Simulation summary

## VWAl (space group P3m1), (11-20) surface, 4.3 Å film
r2SCAN meta-GGA results
E_vac − E_F: 4.6 eV

## MgRh4Zn3 (space group R-3m), (11-20) surface, 8.5 Å film
N12 results
E_vac − E_F: 4.3 eV

## Y2Mo2Ge2C(100) slab (space group C2/m), film 4.6 angstroms in thickness
DFT (PBEsol) results
E_vac − E_F: 3.7 eV

## TiVMoCo(110) slab (space group P4mm), film 10.6 angstroms in thickness
OFR2 results
E_vac − E_F: 4.4 eV

## Y3Sc2(001) slab (space group C2/c), film 12.4 angstroms in thickness
r2SCAN meta-GGA results
E_vac − E_F: 3.1 eV

## CaNiGa2(001) slab (space group Cmcm), film 10.3 angstroms in thickness
HSE06 hybrid DFT results
E_vac − E_F: 4.0 eV

## RhPt5 (space group Cmmm), (100) surface, 3.9 Å film
r2SCAN meta-GGA results
E_vac − E_F: 5.7 eV

## Ba2IrO4(100) slab (space group I4/mmm), film 10.0 angstroms in thickness
HSE03 results
E_vac − E_F: 3.5 eV

## Pt5Ag(110) slab (space group P4/mmm), film 7.8 angstroms in thickness
r2SCAN meta-GGA results
E_vac − E_F: 5.4 eV

## HfV2Ga4(101) slab (space group I4/mmm), film 4.0 angstroms in thickness
r²SCAN+D3(BJ)-ATM+SOC results
E_vac − E_F: 4.7 eV

## Pt4S2Se3Te3, Sb-on-Te substitution (SbTe) (site 1 of 3) in a sheet, 1-in-6 replacement
r²SCAN+D3(BJ)-ATM results
remark: doubtful
E_vac − E_F: 4.6 eV

## AgCu9(010) slab (space group C2/m), film 7.2 angstroms in thickness
HSE06 hybrid DFT results
E_vac − E_F: 4.3 eV

## RuCu(11-20) slab (space group P-6m2), film 5.2 angstroms in thickness
SOGGA results
E_vac − E_F: 4.4 eV

## Co3Si(101) slab (space group I4/mcm), film 4.0 angstroms in thickness
r2SCAN meta-GGA results
remark: doubtful
E_vac − E_F: 4.9 eV

## YScSb(100) slab (space group P4/nmm), film 8.6 angstroms in thickness
r2SCAN meta-GGA results
E_vac − E_F: 3.5 eV

## Fe5Pt4Ni(110) slab (space group Pmmm), film 6.5 angstroms in thickness
DFT (PBEsol) results
E_vac − E_F: 5.1 eV

## TiZrTaSe6, Co-on-Ti substitution (CoTi) in a sheet, 1-in-4 replacement
DFT-LDA results
E_vac − E_F: 5.4 eV

## SrPd2Al(100) slab (space group Pmmn), film 8.6 angstroms in thickness
v2-sregTM results
E_vac − E_F: 3.5 eV

## ZrAg4 (space group I4/m), (110) surface, 9.2 Å film
DFT-LDA results
E_vac − E_F: 4.5 eV

## TiCo2NiSi2(100) slab (space group Pmn2_1), film 5.4 angstroms in thickness
r2SCAN meta-GGA results
E_vac − E_F: 4.6 eV

## TiW2CrN2(110) slab (space group P4mm), film 8.4 angstroms in thickness
DFT (PBEsol) results
E_vac − E_F: 4.0 eV

## Sr3AuIn3Ge2(10-10) slab (space group P-62m), film 19.6 angstroms in thickness
DFT (PBEsol) results
E_vac − E_F: 2.8 eV

## Mg4IrCu2, (0001) thin film, ~14 Å thick, indexed on the ordered crystal's axes
r2SCAN meta-GGA results
E_vac − E_F: 3.4 eV

## Ag3Cu2Al3 (space group R3m), (11-20) surface, 7.1 Å film
r2SCAN meta-GGA results
E_vac − E_F: 4.1 eV